When Ni2PdSn (I4/mmm) (at the lattice parameters of Ni2AuSn) is calculated with MS-B86bl, the density of states within about 0.4 eV of the Fermi level is 0.806 states/eV per atom.
When Ta3P5 (Cmcm) (-1.5% (010) biaxial strain) is calculated with vdW-DF-cx, the density of states within about 0.4 eV of the Fermi level is 0.552 states/eV per atom.
When Ir4Ru (I4/m) is calculated with r2SCAN, the density of states within about 0.4 eV of the Fermi level is 0.879 states/eV per atom and the highest zone-centre vibration of the computed cell is 217.9 cm⁻¹.
When WPt5 (P2/m) is calculated with AM05, the density of states within about 0.4 eV of the Fermi level is 0.908 states/eV per atom.
We ran r2SCAN on TiRh2 (P2/m) and found that its density of states within about 0.4 eV of the Fermi level is 0.652 states/eV per atom.
When monoclinic V6C5 (C2/m) is calculated with PBEsol, the density of states within about 0.4 eV of the Fermi level is 0.469 states/eV per atom, the shear modulus (Hill average) is 189.6 GPa, the Young's modulus (Hill average) is 455.9 GPa, the Poisson's ratio (Hill average) is 0.203, the longitudinal speed of sound in a polycrystal is 9.348 km/s and the transverse speed of sound in a polycrystal is 5.709 km/s.
We ran r2SCAN on Ag2Ge2Si2As5P (P1) and found that its density of states within about 0.4 eV of the Fermi level is 0.153 states/eV per atom, its shear modulus (Hill average) is 29.55 GPa, its Young's modulus (Hill average) is 77.72 GPa, its highest zone-centre vibration of the computed cell is 402.8 cm⁻¹, its energy of mixing from AgGeSiP3 and AgGeSiAs3 in the Cm structure is 6.230 meV/atom and its Poisson's ratio (Hill average) is 0.315.
We ran optB86b-vdW on D0c Pt3Al and found that its density of states within about 0.4 eV of the Fermi level is 0.519 states/eV per atom.
We ran PBEsol on CoSn2 (I4/mcm) and found that its density of states within about 0.4 eV of the Fermi level is 0.556 states/eV per atom and its highest zone-centre vibration of the computed cell is 230.3 cm⁻¹.
When SrPdZnGa (Cm) is calculated with PBEsol (remark: doubtful: it relaxed to a cell whose proportions differ from the given one's by over 8%), the density of states within about 0.4 eV of the Fermi level is 0.464 states/eV per atom.
When Zr2TaIr (Cmmm) is calculated with r2SCAN+D3(BJ), the density of states within about 0.4 eV of the Fermi level is 0.838 states/eV per atom.
When TaVIr2O8 (Immm) is calculated with r2SCAN, the density of states within about 0.4 eV of the Fermi level is 0.308 states/eV per atom, the spin polarisation near the Fermi level is 25.90 % and the largest spin moment on one atom is 1.074 μB.
We ran BLYP on Ca4PdPtAu2P4 (Imm2) (remark: doubtful) and found that its density of states within about 0.4 eV of the Fermi level is 0.292 states/eV per atom.
We ran LDA on TiAl (Cmcm) and found that its density of states within about 0.4 eV of the Fermi level is 0.876 states/eV per atom and its highest zone-centre vibration of the computed cell is 435.1 cm⁻¹.
We ran r2SCAN on HfZrIn (P63/mmc) and found that its density of states within about 0.4 eV of the Fermi level is 0.912 states/eV per atom, its highest zone-centre vibration of the computed cell is 171.8 cm⁻¹ and its energy of mixing from Zr2In and Hf2In in the P63/mmc structure is 1.954 meV/atom.
When NbZr5N6 (P4/mmm) is calculated with r2SCAN, the density of states within about 0.4 eV of the Fermi level is 0.350 states/eV per atom.
We ran r2SCAN+SOC on NbHf5C6 (P-3m1) and found that its density of states within about 0.4 eV of the Fermi level is 0.192 states/eV per atom.
We ran HSE06 on Ba3La3AlGa2Si3 (C2) and found that its density of states within about 0.4 eV of the Fermi level is 0.446 states/eV per atom.
We ran WC on Sc3HfZr2Ni6 (C2/m) (remark: doubtful: the cells may differ in a second way, such as a distortion that only some of them made, so their differences needn't come from the stated change) and found that its density of states within about 0.4 eV of the Fermi level is 0.885 states/eV per atom.
We ran HSE06 on Sn3Si3GeC3 (Cm) and found that its density of states within about 0.4 eV of the Fermi level is 0.125 states/eV per atom.
When CuO (Pnma) is calculated with LDA, the density of states within about 0.4 eV of the Fermi level is 0.575 states/eV per atom and the highest zone-centre vibration of the computed cell is 565.6 cm⁻¹.
When Pt2SnPb (P-6m2) is calculated with HSE06, the density of states within about 0.4 eV of the Fermi level is 0.345 states/eV per atom, the highest zone-centre vibration of the computed cell is 182.8 cm⁻¹ and the energy of mixing from PtSn and PtPb in the P63/mmc structure is 13.54 meV/atom.
We ran HSE06 on SrMg (Pmma) and found that its density of states within about 0.4 eV of the Fermi level is 0.767 states/eV per atom and its highest zone-centre vibration of the computed cell is 165.4 cm⁻¹.
When Zr4Al5B3 (P-6m2) is calculated with r2SCAN, the density of states within about 0.4 eV of the Fermi level is 0.155 states/eV per atom and the highest zone-centre vibration of the computed cell is 616.1 cm⁻¹.
When SnSi5C4Ge2 (P3m1) is calculated with r2SCAN-L, the density of states within about 0.4 eV of the Fermi level is 0.132 states/eV per atom.
We ran r2SCAN+rVV10 on TiNb2Ru3 (P4/mmm) and found that its density of states within about 0.4 eV of the Fermi level is 0.840 states/eV per atom.
When SnPbGe3Si3 (Pm) is calculated with optB88-vdW, the density of states within about 0.4 eV of the Fermi level is 0.109 states/eV per atom.
When Ag10PtAu (Fmmm) is calculated with r2SCAN+rVV10, the density of states within about 0.4 eV of the Fermi level is 0.262 states/eV per atom and the energy of mixing from Ag5Pt and Ag5Au in the Pmmm structure is -3.039 meV/atom.
We ran r2SCAN on MgMnPt2 (Pmmm) and found that its density of states within about 0.4 eV of the Fermi level is 0.286 states/eV per atom and its largest spin moment on one atom is 4.210 μB.
When BaCo2Cu (Cm) is calculated with r2SCAN+rVV10, the density of states within about 0.4 eV of the Fermi level is 0.783 states/eV per atom, the spin polarisation near the Fermi level is -49.82 % and the largest spin moment on one atom is 1.716 μB.
When Hf5Sc3In (Fmm2) is calculated with PBEsol, the density of states within about 0.4 eV of the Fermi level is 1.230 states/eV per atom, the shear modulus (Hill average) is 41.55 GPa, the Young's modulus (Hill average) is 107.9 GPa, the highest zone-centre vibration of the computed cell is 217.0 cm⁻¹, the energy of mixing from Sc8In and Hf8In in the I4/mmm structure is 31.29 meV/atom and the Poisson's ratio (Hill average) is 0.298.
When Sc4HfZrIn2 (I4/mmm) is calculated with HSE12s, the density of states within about 0.4 eV of the Fermi level is 0.760 states/eV per atom, the shear modulus (Hill average) is 46.88 GPa, the Young's modulus (Hill average) is 117.0 GPa, the highest zone-centre vibration of the computed cell is 243.2 cm⁻¹, the energy of mixing from Sc2ZrIn and Sc2HfIn in the P4/mmm structure is 0.190 meV/atom and the Poisson's ratio (Hill average) is 0.248.